Formula, Space group, Case, Functional, Remark, Result
Al4Ga2PdLa, P4/mmm, "neutral Ga antisite on the Al site (GaAl), supercell size: 32 atoms", DFT (PBEsol), -, DOS within ~0.4 eV of EF 0.242 states/eV per atom
Cu3Co3S8, R-3m, "Fe dopant on a Cu site (FeCu) (6-fold site), on 1 of 6 sublattice sites", OFR2, -, DOS within ~0.4 eV of EF 0.549 states/eV per atom; spin polarisation near the Fermi level -10.66 %; total magnetic moment per cell 1.776 Bohr magnetons; largest atomic spin magnetic moment 1.372 Bohr magnetons
Hg2CdSTe2, Imm2, "Ga dopant on a Hg site (GaHg) (next to 4 Te), on 1 of 10 sublattice sites", PET-OMat-S (machine-learned potential), -, ΔE_sub -0.38 eV
Pt12CoNi2, I4/m, -, DFT (PBEsol), -, DOS within ~0.4 eV of EF 1.448 states/eV per atom; spin polarisation near the Fermi level -22.35 %; largest atomic spin magnetic moment 1.972 Bohr magnetons; formation energy referenced to the I4/m phases of Pt4Ni and Pt4Co 0.656 meV per atom
Hf3VC2As2, P3m1, "neutral V-on-Hf antisite (site 2 of 3), 32-atom cell", DFT (PBEsol), -, DOS within ~0.4 eV of EF 0.427 states/eV per atom
InAu3Sc4, R-3m, -, PET-MAD-S 1.6 (machine-learned potential), without LO-TO splitting, highest optical phonon frequency at Γ 222 cm-1
Hg19Rb5, I4/m, -, vdW-DF-C09, -, DOS within ~0.4 eV of EF 0.334 states/eV per atom
Al4FeSc2Ge2(100), I4/mmm, film thickness 4.0 Å, DFT (PBEsol), -, magnetic moment 0.17 Bohr magnetons per atom
Sc5C(11-20), R-3m, film thickness 8.1 Å, r2SCAN meta-GGA, -, DOS within ~0.2 eV of EF 1.339 states/eV per atom
Pd8Si2S, P-1, "neutral Pd vacancy (13-fold site), 33-atom cell", HSE06 hybrid DFT, -, DOS within ~0.4 eV of EF 0.301 states/eV per atom
MoIr3, P63/mmc, -, DFT (PBEsol), -, DOS within ~0.2 eV of EF 0.580 states/eV per atom
InTi2N, R3m, "neutral H interstitial defect (H_i), supercell size: 28 atoms, reference: pure elements", SOGGA, doubtful: it includes the strain energy of another functional's geometry, formation energy -0.29 eV
InAg5, R3m, "Hg dopant on an In site (HgIn), on 1 of 4 sublattice sites", GAM, doubtful, DOS within ~0.4 eV of EF 0.278 states/eV per atom
Nb2Ta8Zr(001), C2/m, film thickness 21.4 Å, HSE06 hybrid DFT, -, calculated bandgap energy 0.00 eV
IrBaGe(100), P4/nmm, film thickness 4.2 Å, r2SCAN meta-GGA, doubtful, DOS within ~0.2 eV of EF 0.875 states/eV per atom
HfTiAs, I4/mmm, -, r2SCAN meta-GGA, -, DOS within ~0.4 eV of EF 0.511 states/eV per atom; VRH shear modulus G 76.48 GPa; E_VRH 196.4 GPa; elastic tensor component C11 221.0 GPa; elastic tensor component C12 131.8 GPa; elastic tensor component C13 94.88 GPa
Zn2Pt3V(101), P4/mmm, film thickness 10.7 Å, r2SCAN+SOC, "doubtful: the cell, or its vacuum, may be too small for this result", surface energy γ 1.99 J m⁻²
RuCo2Ni2, C2/m, -, SevenNet-l3i5 (machine-learned potential), -, V/N 11.4 Å³/atom
ZrLa6O12, R-3, -, r2SCAN+rVV10, -, DOS within ~0.4 eV of EF 1.023 states/eV per atom
Ga2AgNaTe4, I-4, -, DFT (PBEsol), -, calculated bandgap energy 0.72 eV
Cu2RuY8, -, "(110)-cut slab, thickness ≈ 10 Å, indices referred to the ordered cell, Gd substituted for the outermost Y", HSE06 hybrid DFT, -, magnetic moment 0.86 Bohr magnetons per atom
Zn3Cd2Mg2O7, R3m, "neutral Zn antisite on the Mg site (ZnMg) (site 2 of 2), supercell size: 42 atoms, reference: pure elements", DFT (PBEsol), -, formation energy 2.29 eV
InZnZr4(110), C2/m, film thickness 3.6 Å, DFT (PBEsol), -, vacuum work function 3.44 eV
AlZr3S, Cmcm, "Pb dopant on a Zr site (PbZr) (15-fold site), on 1 of 18 sublattice sites", HSE06 hybrid DFT, -, DOS within ~0.4 eV of EF 0.416 states/eV per atom
Nb2MnPd, P4/mmm, "(110) surface, 8.1 Å film", DFT (PBEsol), -, DOS within ~0.2 eV of EF 0.858 states/eV per atom
NbMoW2, Imm2, -, MACE-MPA-0 (machine-learned potential), -, formation energy -0.05 eV per atom
HfBaSe3(001), Cmcm, film thickness 7.8 Å, DFT (PBEsol), -, surface energy γ 0.45 J m⁻²
Fe9Ge, C2/m, -, HSE06 hybrid DFT, -, DOS within ~0.2 eV of EF 0.426 states/eV per atom; spin polarisation near the Fermi level -47.66 %; largest atomic spin magnetic moment 2.967 Bohr magnetons
Ni3CoFe2(010), Cmmm, film thickness 20.9 Å, r2SCAN+rVV10, -, DOS within ~0.2 eV of EF 0.625 states/eV per atom; spin polarisation near the Fermi level -53.30 %; largest atomic spin magnetic moment 3.254 Bohr magnetons
AlAgSr2, P2_1/m, -, HSE12s, -, calculated bandgap energy 0.00 eV
SnY2Te4(001), C2/m, film thickness 13.5 Å, HSE06 hybrid DFT, -, calculated lowest direct band-gap energy E_dir 1.407 eV
NiIr3, P4/mmm, "neutral vacancy on the Ir sublattice (VIr) (next to 12 Ir), Ir-rich environment, 32 atoms per supercell", r2SCAN+SOC, doubtful: it includes the strain energy of another functional's geometry, formation energy 1.81 eV